compound, space group, case, theory, theoretical gap between filled and empty levels [eV]
WMoSTe3, P3m1, "neutral Te vacancy (site 3 of 3), 24-atom cell", HSE, 0.000